DFT results

Calculations on holes in cubic K$_{2}$NaYF$_{6}$ with HSE06+SOC (remark: The holes are so heavy that they may hop rather than move in bands, which the calculation assumes) yield a Seebeck coefficient at 600 K (doping 1e+18 per cm³) of 871 μV/K, a Seebeck coefficient at 600 K (doping 1e+19 per cm³) of 672 μV/K, a Seebeck coefficient at 600 K (doping 1e+20 per cm³) of 474 μV/K and a Seebeck coefficient at 600 K (doping 1e+21 per cm³) of 274 μV/K.
Calculations on holes in AgGaSeS (Cc) with HSE06+SOC yield a Seebeck coefficient at 600 K (doping 1e+18 per cm³) of 617 μV/K, a Seebeck coefficient at 600 K (doping 1e+19 per cm³) of 421 μV/K, a Seebeck coefficient at 600 K (doping 1e+20 per cm³) of 244 μV/K and a Seebeck coefficient at 600 K (doping 1e+21 per cm³) of 123 μV/K.
With r²SCAN+SOC, we obtain for holes in CaYAlO4 (I4mm) a Seebeck coefficient at 600 K (doping 1e+18 per cm³) of 676 μV/K, a Seebeck coefficient at 600 K (doping 1e+19 per cm³) of 478 μV/K, a Seebeck coefficient at 600 K (doping 1e+20 per cm³) of 282 μV/K and a Seebeck coefficient at 600 K (doping 1e+21 per cm³) of 121 μV/K.
With r²SCAN+SOC, we obtain for electrons in zincite (zinc monoxide) a Seebeck coefficient at 600 K (doping 1e+18 per cm³) of -378 μV/K, a Seebeck coefficient at 600 K (doping 1e+19 per cm³) of -191 μV/K and a Seebeck coefficient at 600 K (doping 1e+20 per cm³) of -63 μV/K.
With r²SCAN+SOC, we obtain for holes in Na$_{2}$MgSi$_{5}$O$_{12}$ clinopyroxene (remark: The holes are so heavy that they may hop rather than move in bands, which the calculation assumes) a Seebeck coefficient at 600 K (doping 1e+18 per cm³) of 831 μV/K, a Seebeck coefficient at 600 K (doping 1e+19 per cm³) of 633 μV/K, a Seebeck coefficient at 600 K (doping 1e+20 per cm³) of 435 μV/K and a Seebeck coefficient at 600 K (doping 1e+21 per cm³) of 238 μV/K.
With r²SCAN+SOC, we obtain for electrons in CdBeSe$_{2}$ (I-42d) a Seebeck coefficient at 600 K (doping 1e+18 per cm³) of -372 μV/K, a Seebeck coefficient at 600 K (doping 1e+19 per cm³) of -186 μV/K and a Seebeck coefficient at 600 K (doping 1e+20 per cm³) of -60 μV/K.
Calculations on holes in strontium selenogallate (Cccm) with r²SCAN+SOC yield a Seebeck coefficient at 600 K (doping 1e+18 per cm³) of 689 μV/K, a Seebeck coefficient at 600 K (doping 1e+19 per cm³) of 491 μV/K, a Seebeck coefficient at 600 K (doping 1e+20 per cm³) of 294 μV/K and a Seebeck coefficient at 600 K (doping 1e+21 per cm³) of 108 μV/K.
With HSE06+SOC, we obtain for holes in Ag$_{6}$GeO$_{4}$(SO$_{4}$) (I4$_{1}$/amd) a Seebeck coefficient at 600 K (doping 1e+18 per cm³) of 612 μV/K, a Seebeck coefficient at 600 K (doping 1e+19 per cm³) of 418 μV/K, a Seebeck coefficient at 600 K (doping 1e+20 per cm³) of 224 μV/K and a Seebeck coefficient at 600 K (doping 1e+21 per cm³) of 60 μV/K.
With r²SCAN+SOC, we obtain for holes in Ag$_{2}$HgSiTe$_{4}$ (I-42m) (remark: The undoped crystal's own electrons and holes change the coefficient by 10 μV/K or more up to 10¹⁸ per cm³ at 300 K, up to 10¹⁹ at 600 K and up to 10²⁰ at 900 K, and the second set's often at heavier doping and lower temperature too. Those values, of which some even have their sign reversed, hang on the gap, and on giving electrons and holes the same relaxation time. r2SCAN usually makes a gap too narrow. HSE06 gives these bands a gap of 0.48 eV) a Seebeck coefficient at 600 K (doping 1e+18 per cm³) of -105 μV/K, a Seebeck coefficient at 600 K (doping 1e+19 per cm³) of 157 μV/K, a Seebeck coefficient at 600 K (doping 1e+20 per cm³) of 184 μV/K and a Seebeck coefficient at 600 K (doping 1e+21 per cm³) of 88 μV/K.
With r²SCAN+SOC, we obtain for electrons in Ba$_{2}$LaTaO$_{6}$ (P2$_{1}$/c) a Seebeck coefficient at 600 K (doping 1e+18 per cm³) of -686 μV/K, a Seebeck coefficient at 600 K (doping 1e+19 per cm³) of -488 μV/K, a Seebeck coefficient at 600 K (doping 1e+20 per cm³) of -294 μV/K and a Seebeck coefficient at 600 K (doping 1e+21 per cm³) of -131 μV/K.
Calculations on holes in rubidium strontium orthophosphate (Pnma) with HSE06+SOC yield a Seebeck coefficient at 600 K (doping 1e+18 per cm³) of 780 μV/K, a Seebeck coefficient at 600 K (doping 1e+19 per cm³) of 582 μV/K, a Seebeck coefficient at 600 K (doping 1e+20 per cm³) of 386 μV/K and a Seebeck coefficient at 600 K (doping 1e+21 per cm³) of 203 μV/K.
With HSE06+SOC, we obtain for holes in hafnium vanadate (Pa-3) (remark: The holes are so heavy that they may hop rather than move in bands, which the calculation assumes) a Seebeck coefficient at 600 K (doping 1e+18 per cm³) of 807 μV/K, a Seebeck coefficient at 600 K (doping 1e+19 per cm³) of 608 μV/K, a Seebeck coefficient at 600 K (doping 1e+20 per cm³) of 410 μV/K and a Seebeck coefficient at 600 K (doping 1e+21 per cm³) of 207 μV/K.
Calculations on holes in Cd$_{2}$SnGeAs$_{4}$ (I-4) with HSE06+SOC yield a Seebeck coefficient at 600 K (doping 1e+18 per cm³) of 461 μV/K, a Seebeck coefficient at 600 K (doping 1e+19 per cm³) of 329 μV/K, a Seebeck coefficient at 600 K (doping 1e+20 per cm³) of 172 μV/K and a Seebeck coefficient at 600 K (doping 1e+21 per cm³) of 73 μV/K.
With HSE06+SOC, we obtain for holes in In$_{2}$GaAlTe$_{4}$ (C2) a Seebeck coefficient at 600 K (doping 1e+18 per cm³) of 572 μV/K, a Seebeck coefficient at 600 K (doping 1e+19 per cm³) of 437 μV/K, a Seebeck coefficient at 600 K (doping 1e+20 per cm³) of 245 μV/K and a Seebeck coefficient at 600 K (doping 1e+21 per cm³) of 85 μV/K.
Calculations on holes in monoclinic indium(II) selenide with HSE06+SOC yield a Seebeck coefficient at 600 K (doping 1e+18 per cm³) of 540 μV/K, a Seebeck coefficient at 600 K (doping 1e+19 per cm³) of 344 μV/K, a Seebeck coefficient at 600 K (doping 1e+20 per cm³) of 170 μV/K and a Seebeck coefficient at 600 K (doping 1e+21 per cm³) of 68 μV/K.
Calculations on holes in YSc(BO3)2 (R-3) with HSE06+SOC yield a Seebeck coefficient at 600 K (doping 1e+18 per cm³) of 809 μV/K, a Seebeck coefficient at 600 K (doping 1e+19 per cm³) of 610 μV/K, a Seebeck coefficient at 600 K (doping 1e+20 per cm³) of 413 μV/K and a Seebeck coefficient at 600 K (doping 1e+21 per cm³) of 219 μV/K.